{"formula": "InGaZnO4 quenched into the amorphous state at 270 K ps⁻¹", "case": "O atom (neighbours Ga at 1.82 Å (which has 3 O), Ga at 1.84 Å (4 O), Zn at 1.99 Å (4 O); 3.02 Å from the defect) at an O vacancy (charge +1; the missing O was bonded to 1 In, 1 Ga and 1 Zn; nearest metals Zn at 1.7 Å, Ga at 2.1 Å, In at 2.5 Å, Ga at 3.2 Å and Ga at 3.5 Å)", "xc": "r2SCAN", "remark": "not checked against measurements; a learned potential made the glass; this form is never the stable one in HSE06", "isotropic ¹⁷O hyperfine coupling [MHz]": -20.0, "principal ¹⁷O hyperfine value (smallest in size) [MHz]": -8.5, "principal ¹⁷O hyperfine value (middle in size) [MHz]": -8.8, "principal ¹⁷O hyperfine value (largest in size) [MHz]": -42.7}